Computed values

Crystal  Case  Method  Remark  Core-level O 1s binding energy (from the vacuum level of the adsorbate-free surface, calibrated to one measured line) [eV]  Core-level O 1s binding-energy shift (relative to the substrate's own line) [eV]  Initial-state part of the O 1s shift (relative to the substrate's own line) [eV]  Final-state (screening) part of the O 1s shift (relative to the substrate's own line) [eV]
α-cristobalite SiO2(101) slab with single (Q3) silanols at a coverage of 4.9 nm⁻²  surface O atom (bonded to H and Si, and to Hf of the adsorbate; level with the adsorbate-free surface's top heavy atom) beside the adsorbed product of the step O-Hf(C5H5)(NMe2)2* + H2O → O-Hf(NMe2)2(OH)* + CpH (earlier: HfCp(NMe2)3 binds at O-H and loses NMe2 as HNMe2), adsorbate coverage of 0.61 per nm²  r2SCAN ΔSCF on r2SCAN+rVV10 geometries  its lab check passed, but had no case like this; the product may have lower forms  539.34  1.37  1.18  0.19